## Cm2SnS5 [No. 55]
r2SCAN results
nearest-neighbour Sn–S distance: 2.57 Å
dNN(Cm–S): 2.78 Å

## ZrZn [No. 62]
r2SCAN results
Zn–Zn nearest-neighbor distance: 2.76 Å
nearest-neighbour Zr–Zn distance: 2.78 Å

## Ta2Pt [No. 69]
r2SCAN results
nearest-neighbour Ta–Pt distance: 2.81 Å

## Mg2CoSn2 [No. 15]
r2SCAN results
nearest-neighbour Co–Sn distance: 2.51 Å
nearest-neighbour Mg–Co distance: 2.73 Å

## FeNi6Pd2 [C2/m]
r2SCAN results
Ni–Ni nearest-neighbor distance: 2.43 Å
nearest-neighbour Fe–Pd distance: 2.54 Å

## Rb3K3NiBr8 [No. 166]
r²SCAN+U+rVV10 results
nearest-neighbour Ni–Br distance: 2.63 Å
nearest-neighbour K–Br distance: 3.22 Å
nearest-neighbour Rb–Br distance: 3.35 Å

## Cr2Al [No. 164]
r2SCAN results
Cr–Cr nearest-neighbor distance: 2.53 Å
Al–Al nearest-neighbor distance: 2.61 Å

## Au5Zn3 [No. 65]
r2SCAN results
nearest-neighbour Au–Zn distance: 2.61 Å
Au–Au nearest-neighbor distance: 2.78 Å

## Yb2FeC4 [No. 72]
r2SCAN results
C–C nearest-neighbor distance: 1.33 Å
nearest-neighbour Fe–C distance: 2.01 Å
nearest-neighbour Yb–C distance: 2.38 Å

## AuUI6 [No. 12]
r²SCAN+rVV10 results
nearest-neighbour Au–I distance: 2.85 Å
nearest-neighbour U–I distance: 2.91 Å

## LaAgCu2F8 [No. 82]
r2SCAN results
nearest-neighbour Cu–F distance: 1.88 Å
nearest-neighbour La–F distance: 2.40 Å
nearest-neighbour Ag–F distance: 2.51 Å

## Ca3Bi2Sb [No. 193]
r²SCAN+rVV10 results
nearest-neighbour Ca–Sb distance: 3.21 Å
nearest-neighbour Ca–Bi distance: 3.27 Å

## Sc2Co3Ga4 [No. 69]
r2SCAN results
Co–Co nearest-neighbor distance: 2.48 Å
nearest-neighbour Co–Ga distance: 2.51 Å
nearest-neighbour Sc–Co distance: 2.90 Å

## K2GePoO6 [No. 146]
r2SCAN results
nearest-neighbour Ge–O distance: 1.91 Å
nearest-neighbour Po–O distance: 2.05 Å
nearest-neighbour K–O distance: 2.58 Å

## Pd6InSn [No. 123]
r2SCAN results
Pd–Pd nearest-neighbor distance: 2.82 Å
nearest-neighbour Pd–Sn distance: 2.82 Å
nearest-neighbour Pd–In distance: 2.83 Å

## BaHf(BO3)2 [No. 167]
r2SCAN results
nearest-neighbour B–O distance: 1.37 Å
nearest-neighbour Hf–O distance: 2.07 Å
nearest-neighbour Ba–O distance: 2.79 Å